Within ωB97X-D3(BJ), gaseous La(iPr-fmd)2⁻ (singlet, anion of: bis(N,N'-diisopropylformamidinato)lanthanum) is found to have a minimum center–ligand bond length r(La–N) of 2.555 angstrom, a longest La(center)–N(ligand) distance of 2.562 angstrom, a minimum N-La-N angle of 54 degrees and a ∠(N–La–N)_max of 157 degrees.

An O atom (bonded to 2 In and 2 Zn; 3.63 Å from the defect) at an O vacancy (charge 0; the missing O was bonded to 3 In and 1 Zn; nearest metals Zn at 1.6 Å, In at 1.6 Å, In at 2.3 Å, In at 2.5 Å and Ga at 3.6 Å) in amorphous InGaZnO4 was studied in LAK on r²SCAN geometries (remark: such values missed their lab check; a learned potential made the glass; the sign means little, as η is near 1), where its electric quadrupole coupling constant C_Q of the O-17 nucleus equals 2.54 MHz.

Within CCSD(T)//ωB97X-D3(BJ), gaseous AsHMe (name: hydrido(methyl)arsenic) (remark: not checked against measurements) is found to have a vertical ionization potential of 8.57 eV, a vertical first electron affinity of 0.86 eV, an EA_adiab of 0.93 eV and a VDE (anion) of 0.93 eV.

Within scalar-relativistic r²SCAN, an isolated system of one neutral hydrogen atom and one neutral cobalt atom (lowest electronic state found, classical scattering by the repulsive part of the potential, Co striking H at rest, by laboratory energy) (remark: not checked against measurements) is found to have a nuclear stopping cross section at 5947 eV of 143 eV Å², a nuclear stopping cross section at 17840 eV of 203 eV Å², a nuclear stopping cross section at 59465 eV of 240 eV Å² and a nuclear stopping cross section at 178396 eV of 211 eV Å².

Within PBEsol ΔSCF on r²SCAN+rVV10 geometries, an F atom (bonded to C of the surface) of reacted F2 (split into CH3F (with CH3 from the slab, with no bond to the surface) and F (on Si)) on CH3-functionalized α-cristobalite SiO2(101) with 4.9 Si–CH3 sites/nm² (coverage 0.61 per nm²) (remark: its lab check passed, but had no case like this; other products may be lower) is found to have a F 1s binding energy (referenced to the vacuum level of the adsorbate-free surface, calibrated to one measured line) of 691.52 eV.

Within rev-vdW-DF2//r²SCAN+rVV10, the etch step *WCl4 + *Cl → WCl5(g) (the W is an adatom, and takes Cl from the terrace) on W(110) with 3.5×10¹⁴ cm⁻² Cl adsorbed on the terrace (1.13 nm² cell) (remark: not checked against measurements) is found to have a ΔE_rxn (to adsorbed products) of 0.82 eV and a reaction energy with the product kept adsorbed in its lowest-energy geometry found of 0.66 eV.

a free-standing (010) film of 6 cation layers cut from polar orthorhombic (Pca21) HfO2 (polar axis c, bare) was studied in r²SCAN+rVV10 (remark: not checked against measurements; the k-mesh can miss a band edge), where its ionisation energy (mean of both faces) equals 7.44 eV, its electron affinity referenced to the mean vacuum level of the two surfaces equals 3.11 eV and its calculated band gap (counting any surface states) equals 4.3 eV.

Within scalar-relativistic Hartree-Fock, an isolated system of one neutral zirconium atom and one neutral gold atom (lowest electronic state found, relative to the separate atoms) (remark: not checked against measurements) is found to have an interaction energy ΔE_int at 0.8 Å of 687.3 eV, an interaction energy ΔE_int at 0.9 Å of 415.0 eV, an interaction energy ΔE_int at 1 Å of 255.8 eV, an interaction energy ΔE_int at 1.1 Å of 160.4 eV, an interaction energy ΔE_int at 1.2 Å of 102.4 eV and an interaction energy ΔE_int at 1.3 Å of 66.24 eV.

IrOF4 → IrF4 + O (gas phase) was studied in r²SCAN-D4//ωB97X-D3(BJ) (remark: not checked against measurements), where its bond strength (BDE, 0 K) equals 3.04 eV.

Within r²SCAN+rVV10, a shorted capacitor of polar (Pca21) Hf0.5Zr0.5O2 (111) between Ru(0001) electrodes (6 cation planes thick, ordered alloy, hcp Ru strained to fit the film, abrupt single-domain model, polarization counted from cubic fluorite, with 1/2 O removed and 1/2 F added for each outermost cation at its top interface, polarized toward the top interface, at the interface that the polarization points toward) (remark: not checked against measurements) is found to have a maximum protrusion of film oxygen beyond the film's outermost cations of 0.73 angstrom.

Within optB88-vdW//rev-vdW-DF2, the reaction RuH* → Ru* + H* on Al-terminated RuAl(100) (remark: the same calculation in rev-vdW-DF2 missed its lab check) is found to have an energy barrier for the surface reaction from the adsorbed initial state of 0.75 eV.

Within PBEsol + Boltzmann transport with a constant mean free path, hexagonal Pd2Si (r2SCAN structure) (remark: the same calculation in r2SCAN missed its lab check; the mean Hall coefficient's sign depends on the scattering that is assumed) is found to have an ordinary Hall coefficient R0 at 295 K in a weak field parallel to a (negative for electron-like carriers) of 5.85 ×10⁻¹⁰ m³/C, a low-field ordinary RH (295 K, H ∥ c) of -4.89 ×10⁻¹⁰ m³/C and a 295 K ordinary Hall coeff. (low field, avg. over directions, − for electrons, + for holes) of 2.27 ×10⁻¹⁰ m³/C.

the formation of Ir(acac)* and CH3C(O)CC(CH3)O* from the adsorbed acetylacetonato complex Ir(CH3C(O)CC(CH3)O)(acac) on Ir(211) (acac: acetylacetonate) was studied in rev-vdW-DF2, where its length of the breaking Ir-O bond in the transition state equals 2.63 angstrom, its absolute value of the transition-state imaginary frequency, frozen slab equals 163 cm^-1, its net Bader charge of the adsorbate at the transition state equals -0.65 e and its zero-point energy correction to the forward activation energy equals 0.01 eV.

Within r²SCAN + T-matrix and Boltzmann transport, a Sr_Si center in 3C-SiC (charge +2, 2 unpaired electrons, no free-carrier scattering, 1e20 defects/cm³) (remark: this method missed its lab check on dopants that give free carriers; leaves out scattering by the defect's spin or reorientation; may not be converged in the phonon mesh) is found to have a κL (300 K, defect mass perturbation only) of 242 W/mK.

An O atom (bonded to 4 In; 2.88 Å from the defect) at interstitial H (charge +1; as a hydroxyl; nearest metals In at 2.6 Å, In at 2.7 Å, In at 2.8 Å, Ga at 3.0 Å and In at 3.2 Å) in non-crystalline In–Ga–Zn oxide with [In]:[Ga]:[Zn] = 10:1:1 was studied in DFT-r2SCAN (remark: such values missed their lab check; a learned potential made the glass), where its electric quadrupole coupling constant C_Q of the O-17 nucleus equals 3.25 MHz and its quadrupolar asymmetry parameter ηQ equals 0.27.

BaTiO3 perovskite ((001) film clamped to the lattice of SrMoO3, space group Cm, pseudocubic axes a ≤ b) was studied in DFT-PBEsol (remark: not checked against measurements), where its unit-cell edge length a equals 3.951 angstrom, its unit-cell dimension b equals 3.951 angstrom, its lattice parameter c equals 4.049 angstrom, its cell volume per formula unit equals 63.22 Å³, its average cation–anion–cation bond angle between linked octahedra equals 172.9 degrees and its largest absolute difference between a cell angle and 90° equals 0.1 degrees.

Within HSE06 on r²SCAN geometries, an O atom (neighbours Ga at 1.86 Å (which has 4 O), In at 2.06 Å (6 O), In at 2.17 Å (6 O); 3.73 Å from the defect) at an O vacancy holding one H (charge -1; as H on metal; the missing O was bonded to 3 In and 1 Ga; nearest metals In at 1.6 Å, In at 1.7 Å, In at 2.5 Å, In at 3.3 Å and In at 3.4 Å) in non-crystalline In–Ga–Zn oxide with [In]:[Ga]:[Zn] = 4:1:1 (remark: such values missed their lab check; a learned potential made the glass; it may ionize in a larger cell; metals trap two of the electrons, and in HSE06 such forms are almost never as stable as charge +1) is found to have an electric quadrupole coupling constant C_Q of the O-17 nucleus of 4.71 MHz and a quadrupolar asymmetry parameter ηQ of 0.35.

an isolated pair of neutral Mg and Ta atoms (lowest electronic state found, head-on collision, by centre-of-mass energy) was studied in scalar-relativistic CCSD(T) (remark: not checked against measurements), where its closest-approach distance at 300 eV equals 0.758 angstrom, its closest-approach distance at 1000 eV equals 0.538 angstrom and its closest-approach distance at 3000 eV equals 0.3711 angstrom.

wurtzite AlN with Sr on 8.33% of the cation sites and Si on 8.33% of the cation sites (stress-free, one quasi-random Al40Sr4Si4N48 cell) was studied in DFT (LDA) (remark: the same calculation in r2SCAN+rVV10 missed its lab check), where its ion-clamped dielectric constant perpendicular to c equals 4.78 and its ε∞ parallel to c equals 4.95.

the gas-phase dissociative ionization e⁻ + tmeda → CH3NCH2CH2N(CH3)2 + CH3⁺ + 2 e⁻ (parent molecule: tetramethylethylenediamine) was studied in PBE0-D3(BJ)//ωB97X-D3(BJ), where its 0 K thermochemical limit for the reaction equals 13.12 eV.

Within CCSD(T)//PBE0-D3(BJ), the gas-phase reaction VBr4 → VBr3 + Br (remark: the program warned about an electronic state) is found to have a bond dissociation energy at 298 K (as an enthalpy) of 256.8 kJ mol⁻¹.

LaPt (Cmcm) was studied in r²SCAN with spin–orbit coupling (remark: not checked against measurements), where its spin-summed Fermi surface area equals 24.7 Å⁻², its vF (Fermi-surface average) equals 6.01 ×10⁵ m/s and its Fermi-level DOS per atom equals 0.712 states/(eV atom).

the nonpolar Pbcn phase of HfO2 with 3.12% of the cations replaced by La, 3.12% by Gd and 1.56% of the O atoms removed for charge neutrality (stress-free, one quasi-random Hf30LaGdO63 cell) was studied in DFT-r2SCAN (remark: not checked against measurements; 4f levels left out), where its calculated band gap (counting any defect levels) equals 4.0 eV.

The reaction N-H* + HfCp(NMe2)3 → N-Hf(C5H5)(NMe2)2* + HNMe2 (HfCp(NMe2)3 = (cyclopentadienyl)tris(dimethylamido)hafnium) on amorphous Si3N4 with 4.3 F and 4.3 NH per nm² (1.16 nm² cell, gas at 10 Pa) was studied in transition-state theory on HSE06-D3(BJ)//r²SCAN+rVV10 (remark: r2SCAN+rVV10 missed its lab check on sticking probabilities; crowded by its periodic images; its edge-sharing tetrahedra may be unusually reactive; one patch of a glass that a learned potential made; other bonds change too; the slab has a lower form), where its base-10 logarithm of the reverse rate coefficient in s⁻¹ at 250 °C equals 4.1 and its decadic logarithm of the reaction probability per incident molecule at 250 °C equals -5.1.

Within HSE06 on r²SCAN geometries, a Zn atom (neighbours O at 1.91, 1.98, 2.00 and 2.04 Å; nearest metal Zn at 2.73 Å; 3.41 Å from the defect) at interstitial H (charge 0; as H on metal; nearest metals Zn at 1.7 Å, Ga at 1.9 Å, Ga at 2.7 Å, Zn at 2.9 Å and Ga at 2.9 Å) in gallium zinc oxide (amorphous, 1 Ga per 2 Zn) (remark: a learned potential made the glass; the structure isn't a minimum in HSE06; this form is never the stable one in HSE06) is found to have a s-orbital spin population in the atom's PAW sphere of -0.001 electrons, a p component of the local spin magnetization in the PAW sphere of -0.001 electrons and a d-projected spin population within the atomic PAW sphere of 0.003 electrons.

Within ωB97M-V//ωB97X-D3(BJ), the splitting of a free, rearranged SbHF2⁺ ion into neutral SbF2 and a singly charged hydrogen cation (remark: not checked against measurements) is found to have a dissociation energy at 0 K of 6.92 eV.

Within r²SCAN+rVV10, substitutional Nb on the Mo site next to Te vacancy in freestanding 2H-MoTe2 monolayer is found to have an equilibrium charge state at midgap of -1 e.

Hf0.5Zr0.5O2 + 6.25 at.% Y (cation basis), orthorhombic Pbca, antipolar, with 1.56% of O sites empty to balance the dopant charge (clamped to the polar phase's (111) plane at +2% biaxial strain, in its own lowest orientation, one quasi-random Hf15Zr15Y2O63 cell) was studied in DFT-PBEsol (remark: not checked against measurements), where its calculated band gap (counting any defect levels) equals 3.6 eV.

Within scalar-relativistic r²SCAN, an isolated system of one neutral iron atom and one neutral barium atom (lowest electronic state found) is found to have a splitting between the two lowest-energy electron configurations found (R = 0.3 Å) of 0.11 eV, a splitting between the two lowest-energy electron configurations found (R = 0.4 Å) of 0.96 eV, a splitting between the two lowest-energy electron configurations found (R = 0.45 Å) of 0.69 eV, a splitting between the two lowest-energy electron configurations found (R = 0.5 Å) of 0.36 eV, a splitting between the two lowest-energy electron configurations found (R = 0.6 Å) of 0.49 eV and a splitting between the two lowest-energy electron configurations found (R = 1.5 Å) of 0.64 eV.

Within r²SCAN on r²SCAN+rVV10 geometries, one Ar atom in a-Si2N2O (at one cell's bottleneck, in a ring of 6 Si, 5 N and 1 O atoms, centred 1.56 Å from the nearest atom of the undisturbed glass, closest contact Ar to O 2.23 Å) (remark: not checked against measurements; a learned potential made the glass; counted from a lower form of the glass) is found to have a diffusion energy barrier ΔE_diff (top of the easiest pathway through the glass, with the lowest-energy site as zero) of 5.88 eV.

Within DFT-r2SCAN, layered-hexagonal AlN with zero layer buckling imposed (clamped to the wurtzite phase's (0001) plane at +2% biaxial strain) (remark: not checked against measurements) is found to have a relative energy with respect to the wurtzite film of 290.3 meV per formula unit.

Within DFT-HSE06, a Si DB with three Si back bonds near the nitrided-SiO2/Si(001) interface (1.4 Å into the Si from interface 1) (remark: one site in one model; shallow levels aren't counted) is found to have a thermodynamically stable charge state with the Fermi level at the Si valence band maximum of 0.00 e and a most stable charge state for a Fermi level at the Si conduction-band edge of -1 e.